Formula	Space group	System	Functional	Remark	VBM depth below vacuum [eV]
orthorhombic SnZrTe$_4$ (110) surface	Imma	film 8.4 angstroms in thickness	DFT-r2SCAN	-	5.53
half-Heusler ZrIrAs	F-43m	(110) surface, 12.9 Å film	DFT-HSE06	-	4.04
anti-K2NiF4-type K$_4$OBr$_2$ (100) surface	-	film 7.7 angstroms in thickness	r²SCAN+D4	-	2.51
powellite (MoCaO$_4$)	-	(001) slab, film 8.5 angstroms in thickness	DFT-r2SCAN	-	7.75
HfSn2PtSe8	Cm	sheet, 2 layers	rVV10	-	5.79
beta-Be$_3$N$_2$ (10$\bar{1}$0) surface	-	film 9.8 angstroms in thickness	BLYP	-	4.78
orthorhombic CdPb$_4$S$_5$ (100) surface	Immm	film 4.1 angstroms in thickness	rev-vdW-DF2	doubtful: the cells may differ in a second way, such as a distortion that only some of them made, so their differences needn't come from the stated change	4.92
monoclinic Ca$_4$O$_3$F$_2$ (110) surface	C2/m	film 12.6 angstroms in thickness	vdW-DF3-opt1	-	4.26
trigonal VMnCsCl$_6$ (11$\bar{2}$0) surface	P312	film 9.5 angstroms in thickness	WC	-	5.29
CuGeAsS	R3m	(11-20) surface, 9.6 Å film	DFT-PBEsol	-	4.87
triclinic LiCN$_4$H$_2$O	P$\bar{1}$	nanosheet, 2 ML	rVV10	-	5.92
triclinic CrSr$_2$N$_3$ (001) surface	P$\bar{1}$	film 18.1 angstroms in thickness	HISS	-	4.30
Cs3H2F	Immm	(001) surface, 6.5 Å film	DFT (LDA)	-	3.01
tetragonal ordered In$_{0.8}$Ga$_{0.2}$As (100) surface	I$\bar{4}$m2	film 8.5 angstroms in thickness	DFT-PBEsol	-	4.89
Mg2TaN3	-	(100) film, about 10 Å thick ({11-20} on the underlying hexagonal axes), with Ca for the outermost Mg	TM	-	2.96
cubic LaK$_2$O$_6$At (110) surface	Fm$\bar{3}$m	film 9.2 angstroms in thickness	LAK	-	5.77
trigonal Zn$_2$MgO$_3$ (11$\bar{2}$0) surface	P$\bar{3}$m1	film 9.0 angstroms in thickness	HSE12	-	6.11
CuB2C8N8	-	isolated sheet	r²SCAN+D4	-	9.00
tetragonal NbLaNaKO$_5$ (100) surface	P4/nmm	film 11.5 angstroms in thickness	DFT-PBEsol	-	4.24
monoclinic NbVO$_4$ (001) surface	P2/c	film 7.5 angstroms in thickness	v2-sregTM	-	4.78
orthorhombic AgSbS$_2$ (100) surface	Pnma	film 9.3 angstroms in thickness	optPBE-vdW	-	5.72
LiLaAg2P2	-	(10-10) film, about 15 Å thick (on the ordered crystal's own axes), with Au for the outermost Ag	AM05	-	3.33
Na$_3$Ba$_3$As$_2$Bi	-	(10$\bar{1}$0)-oriented slab, thickness: approx. 7 Å, indexing: ordered cell, substitution: Ca for outermost Ba	DFT (LDA)	-	3.21
monoclinic RbSiH$_3$ (100) surface	P2$_1$/m	film 13.8 angstroms in thickness	r²SCAN+D3(BJ)	-	4.65
WN2	P6422	(10-11) surface, 11.9 Å film	DFT-r2SCAN	-	4.91
Sn3S4Se2	-	neutral S-on-Se antisite in a sheet, 36-atom cell	HSE12	doubtful	7.14
Sr2SnS3	C2/c	(001) surface, 4.0 Å film	DFT-PBEsol	-	3.77
rhombohedral HfCuNS (11$\bar{2}$0) surface	R$\bar{3}$m	film 9.0 angstroms in thickness	DFT-r2SCAN	-	5.17
monoclinic MgBa$_2$B$_2$S$_6$ (100) surface	C2/m	film 5.0 angstroms in thickness	DFT (LDA)	-	4.42
orthorhombic NaO (110) surface	Cmce	film 8.6 angstroms in thickness	DFT-PBEsol	-	3.20
hexagonal AsSeCl	P6$_3$mc	nanosheet, 1-layer	HISS	doubtful	7.72
tetragonal GaPt$_2$Ti$_2$Sb (110) surface	I$\bar{4}$2d	film 10.7 angstroms in thickness	LAK	-	4.23